{"compound": "CaAl₂", "space_group": "#227", "system": "on the lattice of CaIr2", "method": "PBE", "B_0 [GPa]": 106}
{"compound": "PbAs₂O₆", "space_group": "#162", "method": "vdW-DF", "B_0 [GPa]": 97}
{"compound": "BaHfO2S", "space_group": "P4/mmm", "method": "SevenNet-0 (machine-learned potential)", "B_0 [GPa]": 139}
{"compound": "ordered InSb₀.₂₅As₀.₇₅", "space_group": "#215", "method": "SevenNet-l3i5 (machine-learned potential)", "B_0 [GPa]": 43}
{"compound": "BiSbSe₃", "space_group": "#160", "method": "LDA", "B_0 [GPa]": 47}
{"compound": "ScGa₅N₆", "space_group": "#8", "method": "GFN1-xTB (tight binding)", "B_0 [GPa]": 103}
{"compound": "La", "space_group": "#225", "system": "at 8 GPa", "measured": "La (dhcp, P63/mmc) at ambient pressure: bulk modulus 27.9 GPa (300 K)", "method": "PBEsol+D3(BJ)", "B_0 [GPa]": 56}
{"compound": "ordered CuIn₀.₅Al₀.₅O₂", "space_group": "#164", "system": "on the lattice of Cu2InGaO4", "method": "WC", "B_0 [GPa]": 123}
{"compound": "Ir3O8", "space_group": "Cmmm", "method": "MACE-MPA-0 (machine-learned potential)", "B_0 [GPa]": 243}
{"compound": "CsYCr₂O₆", "space_group": "#123", "method": "PET-OMat-S (machine-learned potential)", "B_0 [GPa]": 137}
{"compound": "NaCl-type SnS", "measured": "SnS (alpha): bulk modulus 36.6 GPa", "method": "PBEsol", "B_0 [GPa]": 62}
{"compound": "ordered NbAs₀.₂₅P₀.₇₅", "space_group": "#1", "method": "PET-MAD-S 1.6 (machine-learned potential)", "B_0 [GPa]": 166}
{"compound": "zinc-blende Sn₀.₅Ge₀.₅", "method": "GFN1-xTB (tight binding)", "B_0 [GPa]": 65}
{"compound": "ordered CoNiGe₀.₅Si₁.₅", "space_group": "#6", "method": "MACE-MPA-0 (machine-learned potential)", "B_0 [GPa]": 174}
{"compound": "ordered W₀.₅Mo₀.₅Te₂", "space_group": "#187", "method": "rev-vdW-DF2", "B_0 [GPa]": 39}
{"compound": "TiNi₂Ag", "space_group": "#225", "method": "EAM (force field)", "remark": "doubtful: the cell is unstable against strain in DFT", "B_0 [GPa]": 123}
{"compound": "RbMgNdHg", "space_group": "#216", "method": "PET-OMat-S (machine-learned potential)", "remark": "not the ground state", "B_0 [GPa]": 22}
{"compound": "ordered Sn₀.₁₂₅Si₀.₈₇₅", "space_group": "#121", "method": "LDA", "B_0 [GPa]": 85}
{"compound": "Ru2IrNi", "space_group": "P-6m2", "method": "PET-OMat-S (machine-learned potential)", "B_0 [GPa]": 276}
{"compound": "Al₃Ti₂", "space_group": "#166", "method": "SevenNet-l3i5 (machine-learned potential)", "B_0 [GPa]": 78}
{"compound": "Fe₂PtNi₉", "space_group": "#123", "method": "EAM (force field)", "B_0 [GPa]": 176}
{"compound": "Au4AlGa3O8", "space_group": "P-3m1", "method": "MACE-MPA-0 (machine-learned potential)", "B_0 [GPa]": 141}
{"compound": "AgNiCu₂", "space_group": "#166", "method": "MACE-MPA-0 (machine-learned potential)", "B_0 [GPa]": 123}
{"compound": "W", "space_group": "Im-3m", "measured": "bulk modulus 311 GPa (bcc, single crystal, 300 K, adiabatic)", "method": "PBE", "B_0 [GPa]": 311}